tetragonal Mo8Ti (I4/mmm, tetragonal), neutral missing Mo atom (v_{Mo}) (next to 6 Mo and 2 Ti), supercell of 27 atoms, under titanium-rich conditions
functional: rev-vdW-DF2
remark: doubtful: it includes the strain energy of another functional's geometry
defect formation energy: 3.5 eV

rhombohedral CdO6Rb2Se2 (R-3m, rhombohedral), S on the O site (S_{O}), 1 of 24 replaced
functional: hybrid DFT (HSE06)
lattice constant a: 5.857 Å
lattice constant c: 20.14 Å
mean distance from the doped site to its nearest neighbour: 2.144 Å
change in volume per atom: 3.106 %

AlSb, Re on the Al site (Re_{Al}), 1 of 16 replaced
functional: hybrid DFT (HSE06)
calculated widest gap near the Fermi level: 1.248 eV
calculated gap between filled and empty levels: 1.248 eV
measured: undoped AlSb (F-43m): band gap 1.6 eV (300 K)

monoclinic Cu4Li3 (C2/m, monoclinic)
functional: hybrid DFT (HSE06)
density of states within about 0.4 eV of the Fermi level: 0.246 states/eV per atom

HfZr3N4 (P4/mmm), (110) surface, 4.5 Å film
functional: DFT-PBEsol
remark: doubtful
density of states within about 0.2 eV of the Fermi level: 0.451 states/eV per atom

monoclinic LaO8ScTa2 (P2, monoclinic)
functional: BLYP
remark: doubtful
mean electron mass: 2.34 electron masses

orthorhombic As8Ga3In5 (Pmm2, orthorhombic), Sn on the As site (Sn_{As}) (site 1 of 6), 1 of 16 replaced
functional: GAM
remark: doubtful: it includes the strain energy of another functional's geometry
substitution energy: 1.3 eV

tetragonal Ni4Pt (I4/m, tetragonal), (110) surface plane, 4.0 Å slab
functional: HISS
net moment: 0.8 μB per atom

trigonal OZn (P3m1, trigonal), Cd on the Zn site (Cd_{Zn}) (site 6 of 6), 1 of 18 replaced
functional: TASK
calculated widest gap near the Fermi level: 1.870 eV
calculated gap between filled and empty levels: 1.870 eV
measured: undoped OZn (hexagonal): band gap 3.3 eV (4 K, direct)

trigonal Pt2Rh7 (P-31m, trigonal)
functional: PET-MAD-S 1.6 (machine-learned potential)
remark: without LO-TO splitting
top optical phonon: 218 cm⁻¹

InGa3N2As2 (Pm), neutral As interstitial, 32-atom cell
functional: DFT (r2SCAN)
largest shift of a host atom: 0.978 Å

wadsleyite (Mg2O4Si) (Imma, orthorhombic), Ga on the Si site (Ga_{Si}), 1 of 4 replaced
functional: DFT-PBEsol
calculated widest gap near the Fermi level: 4.301 eV
calculated gap between filled and empty levels: 0.000 eV
measured: undoped Mg2O4Si (forsterite, Pnma): band gap 8.8 eV (298 K, approximate value)

monoclinic NiPt3Rh (Cm, monoclinic)
functional: PBEsol+DMFT
largest lasting moment of a d shell in the paramagnet: 0.383 μB
largest instantaneous moment of a d shell: 1.291 μB
mass enhancement of the quasiparticles: 1.426

tetragonal Cu3Rh (I4/mmm, tetragonal), Ag on the Cu site (Ag_{Cu}) (site 1 of 2), 1 of 24 replaced
functional: r2SCAN+rVV10
density of states within about 0.4 eV of the Fermi level: 0.804 states/eV per atom

tetragonal AgAuCs2F6 (I4/mmm, tetragonal)
functional: AM05
hole mass (harmonic mean over directions): 1.252 m_e

PdPtAuZn (I4/mmm)
functional: r2SCAN+SOC
density of states within about 0.4 eV of the Fermi level: 0.354 states/eV per atom

monoclinic CN2Nb3 (P21, monoclinic), (010) surface plane, 15.6 Å slab
functional: vdW-DF-cx
density of states within about 0.2 eV of the Fermi level: 0.364 states/eV per atom

Ba6Au3Cu9Zn2As10 (C2), close pair
functional: DFT (r2SCAN)
shortest distance between the two Zn atoms: 2.945 Å

orthorhombic AlPt4Sc2Si (Amm2, orthorhombic), Ag on the Pt site (Ag_{Pt}) (next to 2 Al, 4 Pt, 4 Sc and 1 Si), 1 of 24 replaced
functional: DFT-PBEsol
density of states within about 0.4 eV of the Fermi level: 0.324 states/eV per atom

tetragonal B2LaNRh2 (I4/mmm, tetragonal)
functional: DFT (r2SCAN)
lattice constant a: 3.905 Å
lattice constant c: 9.903 Å

tetragonal IrPtSc2 (P4/mmm, tetragonal)
functional: r2SCAN+SOC
remark: doubtful: it includes the strain energy of another functional's geometry
energy of formation: -1.2 eV per atom

trigonal AsIn4N2P (P3m1, trigonal), Te on the P site (Te_{P}), 1 of 4 replaced
functional: PET-MAD-S 1.6 (machine-learned potential)
substitution energy: 0.5 eV

tetragonal Nb6PtV (I4/mmm, tetragonal), neutral missing vanadium atom (Va_{V}), supercell size: 32 atoms, reference: pure elements
functional: SevenNet-l3i5 (machine-learned potential)
defect formation energy: 1.4 eV

AuAlS2 (C2/c)
functional: PET-MAD-S 1.6 (machine-learned potential)
energy of formation: -0.8 eV per atom